{"formula": "palladinite (PdO)", "xc": "DFT-PBEsol", "remark": "without LO-TO splitting", "highest-frequency Γ mode without LO–TO splitting [cm⁻¹]": 602, "experiment": "highest zone-centre phonon = 651 cm⁻¹ (B1g, highest of Raman-active modes only, Raman scattering)"}
{"formula": "tetragonal YSi2TaO8", "sg": "I-4m2, tetragonal", "xc": "DFT-PBEsol", "wavenumber of the lowest-lying optical phonon at the Brillouin zone centre (negative if imaginary) [cm⁻¹]": 114.8}
{"formula": "monoclinic InAuAlAs3", "sg": "Cm, monoclinic", "xc": "PBE+D3(BJ)", "average volume per atom [Å3/atom]": 25}
{"formula": "trigonal ZnTiBi2", "sg": "P3m1, trigonal", "case": "+2.4% isotropic strain within the (0001) plane", "xc": "LAK", "theoretical minimum direct band gap [eV]": 0.802}
{"formula": "trigonal GaAl2P2As", "sg": "P3m1, trigonal", "xc": "DFT-PBE", "cell parameter a [angstrom]": 3.946, "lattice parameter c [angstrom]": 9.673, "ρ [g cm⁻³]": 3.317, "average nearest-neighbor distance ⟨dNN⟩ [angstrom]": 2.398}
{"formula": "monoclinic ordered WS0.75Se1.25", "sg": "Pm, monoclinic", "case": "applied [010]–[001] shear of +2.4%", "xc": "GW (G₀W₀@PBE)", "theoretical minimum direct band gap [eV]": 1.498}
{"formula": "orthorhombic ZrHf2O6", "sg": "C222, orthorhombic", "xc": "MACE-MPA-0 (machine-learned potential)", "average volume per atom [Å3/atom]": 25}
{"formula": "orthorhombic ordered SrHf0.5Ti0.5O3", "sg": "Pmm2, orthorhombic", "xc": "TPSS", "remark": "doubtful: it includes the strain energy of another functional's geometry", "ΔEf [eV per atom]": -3.3}